First-principles data

* AlP (F-43m) with Se on 6.25% of the P sites (1.5×10²¹ cm⁻³), periodic array of neutral dopants, at the undoped r2SCAN lattice, no spin-orbit coupling: LAK on r2SCAN geometries (remark: not checked against measurements) penetration of the Fermi level into the rigid conduction band of the undoped host filled with as many electrons 0.477 eV, density of states at EF with the host bands unperturbed and EF shifted to give the same electron concentration 5.8e+21 per eV per cm³
* InSb:Sn (F-43m, N_Sn = 2.3×10²⁰ cm⁻³, 1.56% of In sites), ordered neutral dopants, r2SCAN+rVV10 lattice parameters of the pristine host, spin-orbit coupling neglected: r2SCAN (remark: not checked against measurements; the sampled k-points may miss some valleys) Fermi energy measured from the bottom of the conduction band 0.859 eV
* Y-doped InGaZnO4 (R3m, 6.25% of Zn sites, 7.7×10²⁰ cm⁻³), crystal with separate Ga and Zn layers, neutral dopants in a periodic supercell, undoped r2SCAN lattice parameters, without SOC: r2SCAN (remark: not checked against measurements) Fermi energy measured from the bottom of the conduction band 0.983 eV
* InN (space group P63mc) doped with 2.0×10²¹ cm⁻³ Sn (6.25% of the In sublattice), neutral dopants in a periodic supercell, undoped r2SCAN lattice parameters, without SOC: r2SCAN (remark: not checked against measurements) penetration of the Fermi level into the rigid conduction band of the undoped host filled with as many electrons 2.065 eV, density of states at EF with the host bands unperturbed and EF shifted to give the same electron concentration 3e+21 per eV per cm³